transition-state theory on optB88-vdW//r2SCAN+rVV10 (no better than guessing on published processes) predicts that the initial uptake of Mo(CO)6 after the inhibitor 1,3-dimethylimidazol-2-ylidene (100 Pa; a full layer wherever it stays) on bare W(110) vs. amorphous Si₃N₄ (4.3 nm⁻² NH₂, 4.3 nm⁻² NH) (P_prec = 10 Pa) (remark: r2SCAN+rVV10 missed its lab check on sticking probabilities; first steps on ideal surfaces, not a film's selectivity; one patch of a glass that a learned potential made; the slab has a lower form; this approach missed its lab check on selectivity; uptake on W(110) is rough) has an orders of magnitude by which uptake on W(110) is faster than on Si₃N₄ at 150 °C of 10.3, an orders of magnitude by which uptake on W(110) is faster than on Si₃N₄ at 250 °C of 8.6 and an orders of magnitude by which uptake on W(110) is faster than on Si₃N₄ at 350 °C of 7.3.